Within HSE06, interstitial Li in anti-CdCl2-type Cs2O (R-3m) is found to have a transition level above valence band (+1/0) of 2.21 eV and a transition level below conduction band (+1/0) of 0.05 eV.

Within r2SCAN with HSE06 band edges, the point defect Pd_Ge in zinc-blende GeSi (remark: further charges may be stable) is found to have a transition level above valence band (0/-1) of 0.77 eV, a transition level below conduction band (0/-1) of 0.33 eV, a transition level above valence band (-1/-2) of 1.06 eV and a transition level below conduction band (-1/-2) of 0.04 eV.

The point defect V_Tm in Tm6UO12 (R-3, No. 148) was studied in HSE06 (remark: 4f levels left out), where its transition level above valence band (-2/-3) equals 1.84 eV and its transition level below conduction band (-2/-3) equals 1.88 eV.

Within HSE06, the point defect V_Pa in RbPaS3 (Pm-3m, No. 221) is found to have a transition level above valence band (+1/0) of 0.53 eV, a transition level below conduction band (+1/0) of 1.59 eV, a transition level above valence band (0/-1) of 0.64 eV, a transition level below conduction band (0/-1) of 1.49 eV, a transition level above valence band (-1/-5) of 1.03 eV and a transition level below conduction band (-1/-5) of 1.09 eV.